Q: What does r2SCAN give for In_i point defect near the interface of a-HfO2 on a-In3GaZn2O8 (1.0 Å into the amorphous HfO2 from interface 1, bonded to 4 O at charge +3, bonded to 1 In + 3 O at charge +1) (remark: one site in one model; a metastable level in HSE06; includes a wider rearrangement of the stack; not converged with the cell's size; the same calculation in HSE06 missed its lab check)?
A: The (+3/+2) charge transition level above the a-In3GaZn2O8 VBM is 1.09 eV and the (+2/+1) charge transition level above the a-In3GaZn2O8 VBM is 0.50 eV.